Calculated properties

A slab model of the (010) surface of TaRu intermetallic (approx. thickness 10 Å, Co instead of the outermost Ru) was studied in mBEEF (remark: doubtful), where its work function equals 5.02 eV. A (110)-oriented surface of tetragonal MoRu3Al2 intermetallic in P4/mmm (6.3 Å thick film) was studied in r2SCAN meta-GGA, where its work function equals 4.87 eV. Within r2SCAN meta-GGA, a (101)-oriented surface of tetragonal Zr4NbGa3 intermetallic in I4/mcm (4.7 Å thick film) is found to have a work function of 3.54 eV. Within HSE06 hybrid DFT, a (110)-oriented surface of tetragonal YCuP (yttrium copper phosphide) in I41md (4.1 Å thick film) is found to have a work function of 3.12 eV.